First-principles data

Na3Tl3SnO8 (space group R-3m), 119Sn Mössbauer spectrum by r2SCAN -> Sn isomer shift relative to CaSnO₃ or SnO₂ 0.32 mm/s, Mössbauer quadrupole splitting of tin -0.33 mm/s, Vzz(Sn) 4.04 ×10²¹ V/m², EFG asymmetry parameter η at the Sn site 0.00
ScSnTe (space group P4/nmm), 119Sn Mössbauer spectrum by r²SCAN+rVV10 -> Sn isomer shift relative to CaSnO₃ or SnO₂ 2.09 mm/s, Mössbauer quadrupole splitting of tin 1.32 mm/s, Vzz(Sn) -16.0 ×10²¹ V/m², EFG asymmetry parameter η at the Sn site 0.00
Ca₂Zn₄SnGe₃ (space group No. 115), 119Sn Mössbauer spectrum by r2SCAN -> Sn isomer shift relative to CaSnO₃ or SnO₂ 2.09 mm/s, Mössbauer quadrupole splitting of tin 1.22 mm/s, Vzz(Sn) -14.7 ×10²¹ V/m², EFG asymmetry parameter η at the Sn site 0.00
Mg₆Sn₂N (space group No. 225), 119Sn Mössbauer spectrum by r2SCAN -> Sn isomer shift relative to CaSnO₃ or SnO₂ 1.94 mm/s, Mössbauer quadrupole splitting of tin 0.00 mm/s
MgSnF₄ (space group No. 15), 119Sn Mössbauer spectrum by r2SCAN -> Sn isomer shift relative to CaSnO₃ or SnO₂ 4.68 mm/s, Mössbauer quadrupole splitting of tin -0.57 mm/s, Vzz(Sn) 6.42 ×10²¹ V/m², EFG asymmetry parameter η at the Sn site 0.70
Y₂Pt₄In₃Sn (space group No. 115), 119Sn Mössbauer spectrum by r2SCAN -> Sn isomer shift relative to CaSnO₃ or SnO₂ 1.57 mm/s, Mössbauer quadrupole splitting of tin 0.47 mm/s, Vzz(Sn) -5.66 ×10²¹ V/m², EFG asymmetry parameter η at the Sn site 0.00
RbAgSnCl₆ (space group No. 163), 119Sn Mössbauer spectrum by r²SCAN+rVV10 -> Sn isomer shift relative to CaSnO₃ or SnO₂ 0.69 mm/s, Mössbauer quadrupole splitting of tin 0.03 mm/s, Vzz(Sn) -0.34 ×10²¹ V/m², EFG asymmetry parameter η at the Sn site 0.00
La₅Sn₂Si (space group No. 55), 119Sn Mössbauer spectrum by r2SCAN -> Sn isomer shift relative to CaSnO₃ or SnO₂ 1.85 mm/s, Mössbauer quadrupole splitting of tin -0.39 mm/s, Vzz(Sn) 4.45 ×10²¹ V/m², EFG asymmetry parameter η at the Sn site 0.64
Sc₂Co₅SnSi₂ (space group No. 127), 119Sn Mössbauer spectrum by r2SCAN -> Sn isomer shift relative to CaSnO₃ or SnO₂ 1.39 mm/s, Mössbauer quadrupole splitting of tin -0.73 mm/s, Vzz(Sn) 8.80 ×10²¹ V/m², EFG asymmetry parameter η at the Sn site 0.00
La4SnSb2Te (space group I-4m2), 119Sn Mössbauer spectrum by r²SCAN+rVV10 -> Sn isomer shift relative to CaSnO₃ or SnO₂ 2.03 mm/s, Mössbauer quadrupole splitting of tin 0.25 mm/s, Vzz(Sn) -3.05 ×10²¹ V/m², EFG asymmetry parameter η at the Sn site 0.00
ZnAlSn (space group No. 129), 119Sn Mössbauer spectrum by r2SCAN -> Sn isomer shift relative to CaSnO₃ or SnO₂ 2.67 mm/s, Mössbauer quadrupole splitting of tin 0.45 mm/s, Vzz(Sn) -5.44 ×10²¹ V/m², EFG asymmetry parameter η at the Sn site 0.00
Ni₅SnP (space group No. 123), 119Sn Mössbauer spectrum by r2SCAN -> Sn isomer shift relative to CaSnO₃ or SnO₂ 1.29 mm/s, Mössbauer quadrupole splitting of tin -0.01 mm/s, Vzz(Sn) 0.147 ×10²¹ V/m², EFG asymmetry parameter η at the Sn site 0.00
Sr₆Sn₂NSe (space group No. 225), 119Sn Mössbauer spectrum by r²SCAN+rVV10 -> Sn isomer shift relative to CaSnO₃ or SnO₂ 1.93 mm/s, Mössbauer quadrupole splitting of tin 0.00 mm/s
Sr₂AgSn (space group No. 123), 119Sn Mössbauer spectrum by r2SCAN -> Sn isomer shift relative to CaSnO₃ or SnO₂ 2.13 mm/s, Mössbauer quadrupole splitting of tin -1.48 mm/s, Vzz(Sn) 17.9 ×10²¹ V/m², EFG asymmetry parameter η at the Sn site 0.00
K₂La₂SnS₆ (space group No. 12), 119Sn Mössbauer spectrum by r²SCAN+rVV10 -> Sn isomer shift relative to CaSnO₃ or SnO₂ 1.08 mm/s, Mössbauer quadrupole splitting of tin 0.44 mm/s, Vzz(Sn) -5.23 ×10²¹ V/m², EFG asymmetry parameter η at the Sn site 0.21
Cs₂Th₂SnTe₆ (space group No. 12), 119Sn Mössbauer spectrum by r²SCAN+rVV10 -> Sn isomer shift relative to CaSnO₃ or SnO₂ 3.74 mm/s, Mössbauer quadrupole splitting of tin 0.23 mm/s, Vzz(Sn) -2.80 ×10²¹ V/m², EFG asymmetry parameter η at the Sn site 0.24
Au₃InSn₃ (space group No. 148), 119Sn Mössbauer spectrum by r2SCAN -> Sn isomer shift relative to CaSnO₃ or SnO₂ 2.57 mm/s, Mössbauer quadrupole splitting of tin -0.93 mm/s, Vzz(Sn) 10.7 ×10²¹ V/m², EFG asymmetry parameter η at the Sn site 0.54
Nb14SnSb (space group Cmmm), 119Sn Mössbauer spectrum by r2SCAN -> Sn isomer shift relative to CaSnO₃ or SnO₂ 1.51 mm/s, Mössbauer quadrupole splitting of tin 0.45 mm/s, Vzz(Sn) -4.92 ×10²¹ V/m², EFG asymmetry parameter η at the Sn site 0.77
MgCrSnCl₆ (space group No. 9), 119Sn Mössbauer spectrum by r²SCAN+rVV10 -> Sn isomer shift relative to CaSnO₃ or SnO₂ 4.28 mm/s, Mössbauer quadrupole splitting of tin -0.39 mm/s, Vzz(Sn) 4.48 ×10²¹ V/m², EFG asymmetry parameter η at the Sn site 0.58
CaMgSnF₆ (space group No. 149), 119Sn Mössbauer spectrum by r2SCAN -> Sn isomer shift relative to CaSnO₃ or SnO₂ 4.61 mm/s, Mössbauer quadrupole splitting of tin 0.00 mm/s, Vzz(Sn) -0.022 ×10²¹ V/m², EFG asymmetry parameter η at the Sn site 0.00
SrAgAuSn₂ (space group No. 119), 119Sn Mössbauer spectrum by r2SCAN -> Sn isomer shift relative to CaSnO₃ or SnO₂ 1.93 mm/s, Mössbauer quadrupole splitting of tin -0.64 mm/s, Vzz(Sn) 7.29 ×10²¹ V/m², EFG asymmetry parameter η at the Sn site 0.58
Sc₅SnGe₂ (space group No. 140), 119Sn Mössbauer spectrum by r2SCAN -> Sn isomer shift relative to CaSnO₃ or SnO₂ 1.69 mm/s, Mössbauer quadrupole splitting of tin -0.02 mm/s, Vzz(Sn) 0.21 ×10²¹ V/m², EFG asymmetry parameter η at the Sn site 0.00
LaPd₂Sn (space group No. 194), 119Sn Mössbauer spectrum by r2SCAN -> Sn isomer shift relative to CaSnO₃ or SnO₂ 1.66 mm/s, Mössbauer quadrupole splitting of tin -0.84 mm/s, Vzz(Sn) 10.1 ×10²¹ V/m², EFG asymmetry parameter η at the Sn site 0.00
Y₃AgAl₃Sn₂ (space group No. 189), 119Sn Mössbauer spectrum by r2SCAN -> Sn isomer shift relative to CaSnO₃ or SnO₂ 1.80 mm/s, Mössbauer quadrupole splitting of tin 1.21 mm/s, Vzz(Sn) -14.6 ×10²¹ V/m², EFG asymmetry parameter η at the Sn site 0.00
TmIrSn (space group No. 189), 119Sn Mössbauer spectrum by r2SCAN -> Sn isomer shift relative to CaSnO₃ or SnO₂ 1.59 mm/s, Mössbauer quadrupole splitting of tin -0.46 mm/s, Vzz(Sn) 4.94 ×10²¹ V/m², EFG asymmetry parameter η at the Sn site 0.84
In₈Sn₂Bi (space group No. 12), 119Sn Mössbauer spectrum by r2SCAN -> Sn isomer shift relative to CaSnO₃ or SnO₂ 2.63 mm/s, Mössbauer quadrupole splitting of tin 0.50 mm/s, Vzz(Sn) -6.06 ×10²¹ V/m², EFG asymmetry parameter η at the Sn site 0.13
Mg6Ga12Sn (space group R-3), 119Sn Mössbauer spectrum by r2SCAN -> Sn isomer shift relative to CaSnO₃ or SnO₂ 2.39 mm/s, Mössbauer quadrupole splitting of tin 0.23 mm/s, Vzz(Sn) -2.72 ×10²¹ V/m², EFG asymmetry parameter η at the Sn site 0.00
RbAgSnBr₄ (space group No. 11), 119Sn Mössbauer spectrum by r²SCAN+rVV10 -> Sn isomer shift relative to CaSnO₃ or SnO₂ 3.95 mm/s, Mössbauer quadrupole splitting of tin 0.82 mm/s, Vzz(Sn) -9.82 ×10²¹ V/m², EFG asymmetry parameter η at the Sn site 0.20
Y4SnGe2 (space group I-42d), 119Sn Mössbauer spectrum by r2SCAN -> Sn isomer shift relative to CaSnO₃ or SnO₂ 1.83 mm/s, Mössbauer quadrupole splitting of tin -0.64 mm/s, Vzz(Sn) 7.75 ×10²¹ V/m², EFG asymmetry parameter η at the Sn site 0.00
MnNi₆Sn (space group No. 187), 119Sn Mössbauer spectrum by r2SCAN -> Sn isomer shift relative to CaSnO₃ or SnO₂ 1.29 mm/s, Mössbauer quadrupole splitting of tin -0.05 mm/s, Vzz(Sn) 0.59 ×10²¹ V/m², EFG asymmetry parameter η at the Sn site 0.00
WFeSn (space group No. 216), 119Sn Mössbauer spectrum by r2SCAN -> Sn isomer shift relative to CaSnO₃ or SnO₂ 1.34 mm/s, Mössbauer quadrupole splitting of tin 0.00 mm/s
SnSe₃ (space group No. 11), 119Sn Mössbauer spectrum by r²SCAN+rVV10 -> Sn isomer shift relative to CaSnO₃ or SnO₂ 3.17 mm/s, Mössbauer quadrupole splitting of tin 0.27 mm/s, Vzz(Sn) -2.89 ×10²¹ V/m², EFG asymmetry parameter η at the Sn site 0.89